{"compound": "nitrogen-vacancy–hydrogen complex near the interface of SiO2-capped polar GaN", "system": "depth 1.3 Å in the GaN, Ga-polar (0001) face against SiO2, interface 1", "method": "HSE06", "remark": "one site in one model; one charge is only metastable; the passivant doesn't stay bonded at the defect; includes a wider rearrangement of the stack; this method missed its lab check", "transition level above valence band of GaN (-1/-2) [eV]": 3.33}
{"compound": "an O vacancy near the interface of Al2SiO5 on GaN(0001)", "system": "3.3 Å into the amorphous Al2SiO5 from interface 2, the N face, (000-1), of GaN against Al2SiO5, at a site bonded to 1 Al + 1 Si", "method": "HSE06", "remark": "one site in one model; a metastable level; a nearby site is lower; a lower state of another sort isn't counted; this method missed its lab check", "transition level above valence band of GaN (+1/0) [eV]": 1.89, "transition level below conduction band of GaN (+1/0) [eV]": 1.32, "transition level above valence band of amorphous Al2SiO5 (+1/0) [eV]": 2.79, "transition level below conduction band of amorphous Al2SiO5 (+1/0) [eV]": 2.93}
{"compound": "Ga on Si's site near the interface of Si3N4 on the polar faces of GaN", "system": "2.8 Å into the amorphous Si3N4 from interface 2, the N face, (000-1), of GaN against Si3N4, at a site bonded to 4 N", "method": "HISS", "remark": "one site in one model; the same calculation in HSE06 missed its lab check", "transition level above valence band of GaN (0/-1) [eV]": 1.14}
{"compound": "a Ga vacancy with added 2 H near the interface of Al2O3 on GaN(0001)", "system": "3.4 Å into the GaN from interface 1, the Ga face, (0001), of GaN against Al2O3", "method": "HISS", "remark": "one site in one model; includes a wider rearrangement of the stack; an unsure charge correction; the same calculation in HSE06 missed its lab check", "transition level above valence band of GaN (+5/+3) [eV]": 0.67}
{"compound": "vacant Al site close to the coherent, pseudomorphic Al0.5Ga0.5N/GaN(0001) interface", "system": "d = 3.5 Å into Al0.5Ga0.5N from interface 2, (000-1) N-face of GaN abutting Al0.5Ga0.5N, NN: 4 N", "method": "TASK", "remark": "one site in one model; one charge is only metastable; a broken-symmetry spin state; the same calculation in HSE06 missed its lab check", "transition level above valence band of GaN (+1/0) [eV]": -0.13}
{"compound": "(V_O + N) near the interface of GaN(0001) with overlying HfO2", "system": "a-HfO2/GaN(0001) Ga-face, interface 1, 0.8 Å into the a-HfO2", "method": "TASK", "remark": "one site in one model; a metastable level in HSE06; includes a wider rearrangement of the stack; the same calculation in HSE06 missed its lab check", "transition level above valence band of GaN (+1/0) [eV]": 0.91, "transition level above valence band of GaN (0/-1) [eV]": 0.50}